Simulation summary

Formula, Space group, Case, Method, Remark, Result
ScInGaN3, P21/m, -, DFT (PBE), -, electron effective mass m* 0.17 mₑ
(100) NiPdSn₂ surface, "Pmn2₁, no. 31", 7.7 Å film, DFT (PBEsol), -, "near-Fermi-level density of states (DOS, window half-width ≈ 0.2 eV) 0.496 states/eV per atom"
(100) CdO₃Sn₂ surface, "C2/m, no. 12", 9.1 Å film, DFT (PBE), -, surface energy 0.43 J m-2
(010) ferroelectric orthorhombic HfO₂ surface, -, 15.1 Å film, DFT (PBE), -, average nearest-neighbor distance ⟨d_NN⟩ 2.063 Å; film thickness (nucleus to nucleus) 14.35 Å; shortest interatomic distance 1.961 Å
SbScSe₂Te, "R3m, no. 160", "Br-for-Se substitution (6-fold site), 1 in 14", DFT-LDA, doubtful: it includes the strain energy of another functional's geometry, substitutional energy 0.02 eV
LiNbO3-type FeInO₃, "R3c, no. 161", "Cd-for-Fe substitution, 25% Cd", AM05, not the ground state, "near-Fermi-level density of states (DOS, window half-width ≈ 0.4 eV) 0.356 states/eV per atom; spin polarization ratio near the Fermi energy -74.79 %; net spin magnetisation per cell 12 μ_B; largest local spin magnetic moment μ_spin 3.947 μ_B"
(112̄0) CNVW surface, "R3m, no. 160", 9.1 Å film, DFT (PBEsol), -, "near-Fermi-level density of states (DOS, window half-width ≈ 0.2 eV) 0.606 states/eV per atom"
(001) AgAsO₂ surface, "C2, no. 5", 6.3 Å film, AM05, -, surface energy 0.31 J m-2